According to DFT-PBEsol, ordered AlSb0.75As0.25 [P-43m] has a volume per atom of 27.6 Å³/atom.
At the DFT (LDA) level, an isolated sheet of hafnium ditelluride (HfTe2) [P-3m1] (5 layers) shows a cleaving energy of 0.38 J/m².
According to DFT-PBE, a sheet of Zr4SeS7 has a CBM depth below vacuum of 5.29 eV.
At the SevenNet-0 (machine-learned potential) level, the ZrTiCN(1 1 0) surface [P4/mmm] (4.5 Å film) shows a surface energy γ of 1.26 J/m².